Simulation summary

1. CuAl2Se4 (space group P-42m), P-on-Se substitution, sublattice concentration 1/16: r2SCAN (remark: doubtful: a reported test of magnetic order or of stability may not show what is said of it) substitution energy 1.4 eV
2. WMo4S8Se2 (space group Cm), P-on-S substitution (site 4 of 8), sublattice concentration 1/24: HSE06 (remark: doubtful: it includes the strain energy of another functional's geometry) substitution energy 1.7 eV